magnesium zinc oxide (MgZnO2) (Pmc21, #26), Nb-on-Mg substitution (Nb_Mg), atomically ordered alloy | DD-RSH-CAM | shortest Nb–O bond length, q = +3 1.83 Å | Δr(Nb) from the lattice site, q = +3 0.05 Å | shortest Nb–O bond length, q = +2 1.90 Å | Δr(Nb) from the lattice site, q = +2 0.19 Å | shortest Nb–O bond length, q = +1 2.01 Å | Δr(Nb) from the lattice site, q = +1 0.25 Å
t-ZrO2, Nb-on-Zr substitution (Nb_Zr) | HSE06 (remark: this charge state isn't settled) | shortest Nb–O bond length, q = -3 2.11 Å | Δr(Nb) from the lattice site, q = -3 0.47 Å
ZrSiO4 (I41/amd), Nb on Zr's site | HSE06 | shortest Nb–O bond length, q = +1 2.05 Å | Δr(Nb) from the lattice site, q = +1 0.00 Å | shortest Nb–O bond length, q = 0 2.14 Å | Δr(Nb) from the lattice site, q = 0 0.00 Å